We ran HSE06 ΔSCF on r2SCAN geometries on the P$_{In}$-Mg$_{In}$ complex in indium phosphide InP (charge -1, atom: P with 3 In at 2.52 to 2.53 Å, 2.3 Å from the defect) (remark: such values missed their lab check, which had only other elements; one k-point can split like atoms by about 0.3 eV) and found that its P 2p core-level shift relative to the perfect crystal is -0.86 eV.